Simulation summary

| Formula | Space group | Case | Theory | Remark | Result | experiment |
|---|---|---|---|---|---|---|
| Ga5InP6 | P3m1 | on the lattice of Ga5InAs6 | WC | - | calculated bandgap energy 0.40 eV | - |
| Ag2NiSn | Pmmn, No. 59 | - | SevenNet-0 (machine-learned potential) | - | enthalpy of formation 0.03 eV/atom | - |
| ZnMg | P4/mmm | - | DFT-PBEsol | - | stiffness matrix element C33 56.75 GPa; stiffness matrix element C44 41.62 GPa; Poisson's ratio from the Hill-averaged bulk and shear moduli 0.360; longitudinal sound speed in the polycrystalline material 4.272 km s⁻¹; shear sound speed (polycrystalline) 1.997 km s⁻¹; Θ_D (elastic) 259.1 K | - |
| Cs3Bi | Fm-3m, No. 225 | - | DFT (r2SCAN) | - | enthalpy of formation -0.50 eV/atom | - |
| YbSi | Cmcm | +1% biaxial strain in the (100) plane | DFT-PBE | - | lattice constant a 4.476 Å; unit-cell parameter b 10.77 Å; unit-cell parameter c 3.915 Å; ρ_calc 7.079 g/cm^3; mean nearest-neighbor separation 2.761 Å; shortest center-to-vertex distance in the Yb coordination polyhedron 3.068 Å | YbSi (Cmcm): a = 4.19, c = 3.77 Å (on the paper's own axes); unstrained YbSi (Cmcm): density = 8.169 g/cm³ (X-ray) |
| AuIn | Pm-3m | - | rSCAN | doubtful: it includes the strain energy of another functional's geometry | enthalpy of formation -0.10 eV/atom | AuIn (phase not stated): formation enthalpy = -10.8 kcal/mol (298.15 K) |
| NbW3S4Se4 | P3m1, No. 156 | - | GFN1-xTB (tight binding) | - | bulk modulus B 57 GPa | - |
| BaSrSb4O12 | P2/m | +1.5% uniaxial strain along [100] | MACE-MPA-0 (machine-learned potential) | - | volume per atom 15.8 Å³ per atom | - |
| KCuF2 | P4/mmm | - | PBE+D3(BJ) | doubtful | mean density of states in a window of roughly ±0.2 eV centred on E_F 0.181 states/eV per atom | - |
| rhombohedral Sb | - | at 4.5 gigapascals | revTPSS | - | Fermi velocity averaged over the Fermi surface 7.049 10⁵ m/s | - |
| L10 CoPt | P4/mmm, No. 123 | - | DFT-PBEsol | - | mean density of states in a window of roughly ±0.2 eV centred on E_F 1.097 states/eV per atom; Fermi velocity averaged over the Fermi surface 3.960 10⁵ m/s; spin polarization near the Fermi level -61.56 %; Hill shear modulus 126.3 GPa; Young's modulus (Voigt–Reuss–Hill average) 324.6 GPa; stiffness matrix element C11 485.8 GPa | CoPt (phase not stated): Young's modulus = 196.13 GPa (tempered after quenching, partly ordered) |
| SnZrSe4 | I-4, No. 82 | - | DFT (r2SCAN) | - | volume per atom 32.9 Å³ per atom | - |
| GeBi2SeTe3 | Imm2, No. 44 | - | PET-OMAD-S (machine-learned potential) | - | volume per atom 31.6 Å³ per atom | - |
| LaOI | P4/nmm, No. 129 | - | DFT-PBEsol | - | ρ_calc 6.018 g/cm^3; mean nearest-neighbor separation 2.731 Å; lattice constant a 4.112 Å; unit-cell parameter c 9.198 Å; average of the 13 shortest interatomic distances from the I site 3.780 Å | a = 4.14, c = 9.14 Å (PbFCl type) |
| EuCoGe | Pnma | - | PBE+U | - | magnetization M 2.34 μB per atom | - |
| Cu2InAlO4 | P-3m1 | - | DFT-PBE | - | electron effective mass m* 0.51 m₀ | - |
| ordered Ti0.75Hf0.25O2 | Pm, No. 6 | - | DFT (r2SCAN) | - | ρ_calc 3.550 g/cm^3; mean nearest-neighbor separation 1.860 Å; lattice constant a 6.051 Å; unit-cell parameter b 3.807 Å; unit-cell parameter c 9.142 Å; conventional unit cell angle β 90.80 degrees | - |
| Na3Er3NiAs4 | P63mc, No. 186 | - | DFT-PBE | - | lattice constant a 9.095 Å; unit-cell parameter c 6.895 Å | - |
| SnCdGe2P4 | Cm, No. 8 | - | PET-OMat-S (machine-learned potential) | without LO-TO splitting | top zone-centre optical mode 349 cm⁻¹ | - |
| BiRuO3 | R3c, No. 161 | - | DFT (r2SCAN) | - | mean density of states in a window of roughly ±0.2 eV centred on E_F 0.566 states/eV per atom | - |
| Si2GeO6 | C222, No. 21 | -0.8% strain applied along the [100] axis | DFT-PBE | - | lattice constant a 5.126 Å; unit-cell parameter b 9.114 Å; unit-cell parameter c 5.724 Å; ρ_calc 2.792 g/cm^3; mean nearest-neighbor separation 1.636 Å; shortest center-to-vertex distance in the Ge coordination polyhedron 1.744 Å | - |
| GaAlNAs | Pmm2, No. 25 | - | SCAN | - | mean density of states in a window of roughly ±0.2 eV centred on E_F 0.125 states/eV per atom | - |
| HgC2Se2 | Pc | - | PET-OMAD-S (machine-learned potential) | - | volume per atom 26.9 Å³ per atom | - |
| LaYAl2O6 | I-42m | +1.6% biaxial strain in the (001) plane | DFT-PBEsol | - | volume per atom 10.6 Å³ per atom | - |